DFT results

1. Ga5PAs2Sb2 [Cm]: MACE-MPA-0 (machine-learned potential) bulk modulus B 57 GPa